α-cristobalite SiO2(101) with 4.9 single silanols per nm², band of the twist of SiH2 bonded to Cl and O (one mode per cell) at the reacting site after the step O-SiMe3* + SiH2Cl2 → O-SiH2Cl* + SiMe3Cl (earlier: SiMe3(NMe2) binds at O-H and loses NMe2 as HNMe2), 1.6 nm² cell / r2SCAN+rVV10 (remark: such values missed their lab check in r2SCAN+rVV10; the product may have lower forms) / harmonic frequency 743 cm^-1 / harmonic wavenumber ν̃ of the deuterated analogue (D instead of H) 552 cm^-1